harmonic transition-state theory on optB88-vdW//rev-vdW-DF2 gives CH2C(C)C(C)CHCHCC* → CH2C(C)C(C)CHCHC* + C* on Ru(0001) (remark: the same calculation in rev-vdW-DF2 missed its lab check on barriers) a decadic logarithm of the forward rate coefficient in s⁻¹ at 200 °C of 2.3, a decadic logarithm of the forward rate coefficient in s⁻¹ at 300 °C of 4.1, a decadic logarithm of the forward rate coefficient in s⁻¹ at 400 °C of 5.4 and a log10 of the backward rate constant in site⁻¹ s⁻¹ at 300 °C and unit coverages of -1.0.

harmonic transition-state theory on RPBE//rev-vdW-DF2 predicts that the reaction CH2CHO* → CH2CO* + H* on Mo(110) has a decadic logarithm of the forward rate coefficient in s⁻¹ at 200 °C of 8.4, a decadic logarithm of the forward rate coefficient in s⁻¹ at 300 °C of 9.3, a decadic logarithm of the forward rate coefficient in s⁻¹ at 400 °C of 9.9 and a log10 of the backward rate constant in site⁻¹ s⁻¹ at 300 °C and unit coverages of 5.7.

harmonic transition-state theory on rev-vdW-DF2 gives the surface reaction SiHOC(CF3)(CHC(CF3)(O))(ads) → hfac(ads) + SiH(ads) on Ir(211) (hfac: hexafluoroacetylacetonate) (remark: this method missed its lab check on barriers) a decadic logarithm of the forward rate coefficient in s⁻¹ at 200 °C of 5.7, a decadic logarithm of the forward rate coefficient in s⁻¹ at 300 °C of 7.0, a decadic logarithm of the forward rate coefficient in s⁻¹ at 400 °C of 7.9 and a log10 of the backward rate constant in site⁻¹ s⁻¹ at 300 °C and unit coverages of 2.5.

harmonic transition-state theory on optB88-vdW//rev-vdW-DF2 predicts that the reaction CH2CHCHCH2* → CH2CHCCH2* + H* on Rh(211) (remark: the same calculation in rev-vdW-DF2 missed its lab check on barriers) has a decadic logarithm of the forward rate coefficient in s⁻¹ at 200 °C of 3.0, a decadic logarithm of the forward rate coefficient in s⁻¹ at 300 °C of 4.7, a decadic logarithm of the forward rate coefficient in s⁻¹ at 400 °C of 5.9, a log10 of the backward rate constant in site⁻¹ s⁻¹ at 300 °C and unit coverages of 8.6 and a base-10 logarithm of the reactive sticking coefficient at 300 °C of 0.0.